Computed values

Cu (space group Fm-3m), (111) cleavage through a layer of substitutional Ag on Cu sites, 18.09 Ag per nm² or 1 per primitive cell of the plane, neutral cell, cut between atomic planes 2.06 Å apart
functional: RPBE on rescaled r²SCAN geometries
remark: not checked against measurements
change in unrelaxed cleavage energy per Ag atom with respect to the pristine crystal: -0.30 eV
σ_max of the rigid traction–separation curve (estimated at the r²SCAN peak position): 11.2 GPa
relative change in peak traction compared with the pure crystal, estimated at the r2SCAN peak opening: -35.1 %